Simulation summary

According to ωB97M-V without VV10//ωB97X-D3(BJ), gaseous W(tBu)F5 (name: (tert-butyl)pentafluorotungsten) has a permanent electric dipole moment of 3.06 D.
At the r2SCAN meta-GGA level, an O atom (bonded to 1 In and 3 Zn; 2.69 Å from the defect) at interstitial H (charge +1; as a hydroxyl; nearest metals Zn at 2.5 Å, Zn at 2.5 Å, Zn at 2.6 Å, Zn at 2.6 Å and Zn at 2.6 Å) in amorphous In-Zn-O with In:Zn = 1:3 (remark: such values missed their lab check; a learned potential made the glass; includes a lasting rearrangement of the glass) shows a ¹⁷O quadrupolar coupling constant C_Q of 3.04 MHz and an asymmetry parameter of the nuclear quadrupole interaction of 0.46.
According to HSE06//r²SCAN+rVV10, the reaction F(g) → F(surface) on initially bare Si0.5Ge0.5(100), with buckled dimers (p(2×2)), after adsorbing 6.5 F per nm² (1.23 nm² slab cell) (remark: r2SCAN+rVV10 missed its lab check on metals; a rebuilt layer, which a real surface needn't reach; one random arrangement of the alloy) has a mean energy change of the reaction on going from zero to this coverage of -5.16 eV.
At the PBE0-D3(BJ)//ωB97X-D3(BJ) level, the exchange reaction Ni(CH2CHCH2)2(g) + AlH3(g) → NiH(CH2CHCH2)(g) + AlH2(CH2CHCH2)(g) (remark: not checked against measurements) shows an enthalpy change at 298 K from the separated reactants to the singlet activated complex of step 2 of 2 of -103.5 kJ mol⁻¹.
According to CCSD(T)//ωB97X-D3(BJ), the dissociative attachment of a free electron to HfFCl2 (gas phase, products HfCl2⁻ and F) (remark: not checked against measurements) has a 0 K thermochemical limit for the reaction of 5.39 eV.
At the PBEsol ΔSCF on r²SCAN geometries level, arsenic replacing silicon next to an oxygen vacancy (As_{Si}–V_{O}) in α-quartz SiO2 (charge -1, atom: As with 3 O at 1.82 to 2.06 Å and 1 Si at 2.60 Å, part of the defect) (remark: such values missed their lab check) shows a ΔEB(As 3d) relative to As_Si (q = +1) of -4.87 eV.
At the r²SCAN with HSE06 band edges level, a fluorine interstitial (F_{i}) in tetragonal GeO2 (chemical potentials referenced to the elemental phases) (remark: a lower state may be missing; not checked against measurements) shows a ΔHf (EF = E_VBM + Eg/2) of 2.69 eV and an equilibrium charge state for a mid-gap Fermi level of 1 e.
At the optB88-vdW//rev-vdW-DF2 level, the reaction Ti(CH3)Cl3(g) + 7/2 SiH3N(CH3)2(g) → TiSi2(s) + 7/2 CH3NCH2(g) + 3/2 SiCl2(g) + 13/2 H2(g) + CH4(g) (remark: this method missed its lab check, putting depositions too far uphill) shows an E_elec(products) − E_elec(reactants) of 6.25 eV, a thermodynamic driving force as ΔG of reaction at 200 °C, each gas at 1 bar of 0.79 eV, a thermodynamic driving force as ΔG of reaction at 300 °C, each gas at 1 bar of -0.18 eV and a thermodynamic driving force as ΔG of reaction at 400 °C, each gas at 1 bar of -1.16 eV.
According to r2SCAN meta-GGA, bcc W(110) with one adsorbed Ta atom per cell (114 Å² surface cell) has an average W-Ta bonding distance, added atoms to substrate atoms of 2.68 Å.
According to r²SCAN+rVV10, the reaction O-H* + Mo(NtBu)2(NMe2)2 → O-Mo(NtBu)(NHtBu)(NMe2)2* (Mo(NtBu)2(NMe2)2 = bis(tert-butylimido)bis(dimethylamido)molybdenum) on Cu2O(100) with a bridging OH density of 5.6 nm⁻², as a model of the native oxide on Cu (in-plane cell area 1.43 nm²) (remark: this method missed its lab check on barriers; a higher saddle may lie on the way; an unconfirmed saddle) has an Ea from the adsorbed state of 0.73 eV and a saddle-point energy relative to the isolated reactants of -0.62 eV.
At the RPBE//r²SCAN+rVV10 level, the reaction 1/2 F2(g) → F(surface) on 2D MoS2 (one monolayer thick) after uptake of 5.7 F atoms per nm² (1.40 nm² slab cell) (remark: not checked against measurements; a rebuilt layer, which a real surface needn't reach; its electronic state is in doubt) shows a mean energy change of the reaction on going from zero to this coverage of -1.66 eV and a ΔEr averaged over the coverage interval starting at 2.9 nm⁻² and ending at this coverage of -2.15 eV.
According to r²SCAN-D4//ωB97X-D3(BJ), the gas-phase dissociative electron attachment e⁻ + SiMe(NH2) → SiMe + NH2⁻ (remark: not checked against measurements) has a 0 K thermochemical limit for the reaction of 3.79 eV.